Simulation summary

amorphous InGaZnO4 quenched at 3 K/ps, O atom (bonded to 3 In and 1 Ga at 1.91 to 2.23 Å), defect-free, melt-quenched sample 2
functional: LAK on r2SCAN geometries
remark: such values missed their lab check; a learned potential made the glass
¹⁷O NMR quadrupolar coupling parameter C_Q: -2.36 MHz